Task: estimate the r2SCAN result for Sr2Cu3O5 in Cmmm.
Answer: shear modulus of elasticity 58.1 GPa, Young's modulus (Y) 149 GPa, lateral contraction ratio ν 0.29, mass density 5.63 g/cm³, K 103 GPa and universal elastic anisotropy index 2.2

Q: What does r2SCAN give for ZrPt₁₂In₃ in P4/mmm, #123?
A: The per-atom electron population of the occupied In(5p) states is 2.1 and the normalized first moment of the occupied In 5p projected density of states about EF is -4.70 eV.

Q: What does r2SCAN+U give for layered double perovskite BaLaCo₂O₆?
A: The logarithmic derivative of the magnetic moment with respect to volume is 0.18 and the K is 169 GPa.

Q: What does r2SCAN give for Pb₂ScInS₅ in Cmc2₁, #36?
A: The E above hull is 18 meV per atom, the atomization energy per atom is 4.09 eV atom⁻¹, the mass density is 5.59 g/cm³ and the formation energy per atom including spin-orbit coupling is -1.051 eV atom⁻¹.

Task: estimate the r2SCAN result for In2O3 in Pnma.
Answer: Bader volume averaged over In sites 11.6 Å^3 and Bader volume averaged over O sites 12.0 Å^3

Q: What does r2SCAN+rVV10 give for Sr₂CaMgSe₄ in P2/m, #10?
A: The average QTAIM charge of Sr is 1.49 e, the average QTAIM charge of Ca is 1.49 e, the average QTAIM charge of Mg is 1.69 e and the average QTAIM charge of Se is -1.54 e.

Q: What does r2SCAN give for Sc4Ru5Ga in P4/mmm?
A: The Drude plasma frequency is 5.88 eV, the root-mean-square Fermi velocity is 4.85 ×10⁵ m/s, the resistivity–mean free path product (ρλ) is 8.48 ×10⁻¹⁶ Ω m², the plasma frequency along the direction where it is lowest is 4.41 eV, the ωp,max is 6.49 eV and the resistivity–mean free path product along the best axis is 7.11 ×10⁻¹⁶ Ω m².

Q: What does r2SCAN give for SrPd2GaAs in P4/nmm?
A: The interband part of Im ε(ω) at a photon energy of 3 eV is 5.7 and the interband part of Im ε(ω) at a photon energy of 5 eV is 5.4.

Q: What does r2SCAN give for Nb₂MnRu in P4/mmm, #123?
A: The elastic tensor component C11 is 390 GPa, the elastic tensor component C12 is 164 GPa, the elastic tensor component C13 is 174 GPa, the elastic tensor component C33 is 385 GPa, the elastic tensor component C44 is 73.5 GPa and the elastic tensor component C66 is 77.4 GPa.

Q: What does r2SCAN give for Zr₂PdAs₂ in P6₃/mmc, #194?
A: The Bader volume averaged over Zr sites is 14.9 Å^3, the Bader volume averaged over Pd sites is 18.0 Å^3 and the Bader volume averaged over As sites is 23.3 Å^3.

Task: estimate the r2SCAN+U+rVV10 result for FeOF in Pmmn, #59.
Answer: volume 11.0 Å³/atom

Task: estimate the r2SCAN result for Sc₄Co₂CuGa in R3̄m, #166.
Answer: logarithmic derivative of the magnetic moment with respect to volume 1.24 and K 93.5 GPa